Simulation summary

With r2SCAN meta-GGA, we obtain for ordered Sr0.5Ca0.5TiO3 (P4/mmm, No. 123) (pressure: 8 GPa) a theoretical smallest valence-to-conduction band gap at the same k-point of 2.673 eV.

Calculations on CuSO3 (P21/m) with MACE-MPA-0+D3(BJ) (machine-learned potential) yield a mean atomic volume of 12.2 Å3/atom.

With DFT-LDA, we obtain for BInN2 (P-6m2, No. 187) a mean atomic volume of 11.4 Å3/atom.

Calculations on MgCu3S2Se2 (P3m1) with GGA-PBEsol yield a C33 of 124.2 GPa, a C44 of 11.21 GPa, a νH of 0.408, a longitudinal sound velocity vl (polycrystalline) of 4.545 km/s, an isotropic aggregate VS of 1.794 km/s and a Debye temperature derived from elastic moduli of 224.7 K.

With GGA-PBEsol, we obtain for Sr2MnFeO6 (P4/mmm) (+0.8% biaxial strain in the (100) plane) a mean atomic volume of 11.1 Å3/atom.

With GGA-PBEsol, we obtain for AlB3N2P2 (P3m1) a mean atomic volume of 9.9 Å3/atom.

With GGA-PBEsol, we obtain for BaCaTi2O6 (P4/mmm) (+3% biaxial strain in the (001) plane) a theoretical band gap of 1.64 eV.

Calculations on O6SnSr2Ti (P4/m, No. 83) (-2.25% biaxial strain parallel to (110)) with GGA-PBE yield a theoretical band gap of 2.60 eV.

Calculations on PbTiO3 (Pm-3m) (on the lattice of PbHfO3) with r2SCAN meta-GGA yield a theoretical smallest valence-to-conduction band gap at the same k-point of 2.041 eV.

Calculations on Mg2O3Zn (P-3m1, No. 164) (+2% (0001) biaxial strain, out-of-plane dimension fixed) with DFT-LDA yield a ΔE vs. the undeformed cell of 9.445 meV atom⁻¹ and an average in-plane stress (tensile positive) of 8.326 GPa.

Calculations on MgAgAs-type AuScSn with GW (G0W0@PBE) (remark: doubtful: the gap is so narrow that the bands may be crossed or inverted) yield a theoretical band gap of 0.12 eV.

Calculations on a 2D slab of CrNbSe4 with GGA-PBE yield a total magnetic moment per atom of 0.42 μB/atom.